Calculated properties

crystal	symmetry	system	theory	remark	result	experiment
Sc6PtS2	P-62m	-	hybrid DFT (HSE06)	-	DOS near EF (about ±0.4 eV) 0.709 states/eV per atom; C11 33.14 GPa; C12 177.2 GPa; C13 63.88 GPa; C33 124.4 GPa; C44 65.34 GPa	-
IrB(010) surface	Pnma	3.8 Å slab	DFT-PBEsol	-	specific surface energy 2.45 J m-2	-
Pd2CuSn	Pmmm	neutral H interstitial, 32-atom cell	DFT-PBEsol	-	DOS near EF (about ±0.4 eV) 0.445 states/eV per atom	-
NiSn2	Pnma	-	DFT (LDA)	-	mean atomic volume 19.1 Å³ per atom	-
1T-VS2	-	-	DFT (LDA)	-	DOS near EF (about ±0.4 eV) 0.676 states/eV per atom; spin polarization around the Fermi energy 1.29 %; highest spin moment of any atom 0.163 μB	-
AgIBr2(100) surface	C2/m	14.7 Å slab	DFT (r2SCAN)	-	specific surface energy 0.10 J m-2	-
Mg4Pd2GaAl(11-20) surface	P-6m2	10.9 Å slab	BEEF-vdW	-	DOS near EF (about ±0.2 eV) 0.508 states/eV per atom	-
Mo2Ru3Co2	P3m1	-	hybrid DFT (HSE06)	-	DOS near EF (about ±0.4 eV) 0.577 states/eV per atom; spin polarization around the Fermi energy -5.07 %; highest spin moment of any atom 2.292 μB	-
HfNi2Si2(100) surface	I4/mmm	7.4 Å slab	DFT (r2SCAN)	-	work function φ 4.75 eV	-
ZrPd3	Pm-3m	neutral Pd antisite on the Zr site, 32 atoms per supercell	revTPSS	doubtful: the average over energy may be far from the value at the Fermi level itself, and can even change the other way	DOS near EF (about ±0.4 eV) 0.311 states/eV per atom	-
Cs2Pb2IBr5	Cm	-	DFT-PBEsol	-	mean atomic volume 38.6 Å³ per atom	-
CaSiN2	I-42d	-	HSEsol	-	computed bandgap 5.33 eV	CaSiN2 (orthorhombic, Pbca): optical gap 4.16 eV (approximate value, diffuse reflection spectrum)
Hf2ZnC(10-10) surface	P6_3/mmc	8.4 Å slab	DFT (r2SCAN)	-	nearest-neighbor distance averaged over all atoms 2.309 Å; extent of the slab's atomic coordinates along the surface normal 6.756 Å; minimum distance between any two atoms 2.176 Å	-
Mg2NbRh4In	P4/mmm	neutral vacant Rh site, pure-element reservoirs, 32-atom supercell	r2SCAN+SOC	doubtful: it includes the strain energy of another functional's geometry	formation enthalpy 2.04 eV	-
RhPoAt	C2/m	two-dimensional structure, 1L	r2SCAN+D3(BJ)	-	nearest-neighbor distance averaged over all atoms 2.735 Å; thickness t measured between outermost atomic centres 3.259 Å; lattice parameter a 3.979 Å; b-axis lattice constant 7.097 Å	-
Ga6AlAs7	I-4m2	S substituting for As (site 4 of 4), 1 in 14	DFT (r2SCAN)	-	lattice parameter a 4.018 Å; length of lattice vector c 39.55 Å; average distance from the dopant site to its 4 nearest neighbors 2.461 Å; lattice volume change on a per-atom basis 0.155 %	-
ordered GaP0.8Sb0.2	Cm	Ga-site Cd (site 3 of 5), on 1 of 15 sublattice sites	DFT (r2SCAN)	-	energy of substitution 0.98 eV	-
gamma-Li3PS4	-	S-site Sb (site 1 of 3), on 1 of 16 sublattice sites	DFT-PBEsol	-	net spin magnetisation per cell 1 μB; highest spin moment of any atom 0.289 μB	-
elpasolite Cs2NaUCl6	-	-	OFR2	-	total magnetic moment per atom 0.30 μ_B/atom	-
Ta2Mo3	R-3m	neutral Mo vacancy (next to 4 Mo and 4 Ta), 35-atom cell, Ta-rich	r2SCAN+SOC	doubtful: it includes the strain energy of another functional's geometry	formation enthalpy 3.95 eV	-
ordered ScSe0.2S0.8	R-3m	Se-site Br, on 1 of 4 sublattice sites	PET-MAD-S 1.6 (machine-learned potential)	-	energy of substitution 1.18 eV	-
Pr2CuO4(100) surface	I4/mmm	5.9 Å slab	DFT-PBEsol	-	nearest-neighbor distance averaged over all atoms 2.117 Å; extent of the slab's atomic coordinates along the surface normal 3.945 Å; minimum distance between any two atoms 1.954 Å	-
Pb3SnO6(11-20) surface	R-3	8.9 Å slab	DFT (r2SCAN)	doubtful: the cells may differ in a second way, such as a distortion that only some of them made, so their differences needn't come from the stated change	conduction band minimum below the vacuum level 4.38 eV	-
Ge2PtSe2Te2	C2/m	sheet, 1 layer	DFT (LDA)	-	conduction band minimum below the vacuum level 4.95 eV	-